HISS run on C substituting for O, with F added, near the a-SiO2/a-InGaZnO4 interface, depth in a-InGaZnO4 = 5.4 Å, relative to interface 1 (remark: one site in one model; shallow levels aren't counted; includes a wider rearrangement of the stack) finished: lowest-formation-energy charge state with the Fermi level at the valence band edge of amorphous InGaZnO4 = 5 e, stable charge state at the CBM of amorphous InGaZnO4 = 3 e
TASK run on Si_Ga point defect close to the interface of amorphous Al2O3 on amorphous InGaZnO4, 0.3 Å from interface 2 in a-InGaZnO4, coordinated by 5 O (remark: one site in one model; shallow levels aren't counted) finished: lowest-formation-energy charge state with the Fermi level at the valence band edge of amorphous InGaZnO4 = 3 e, stable charge state at the CBM of amorphous InGaZnO4 = 1 e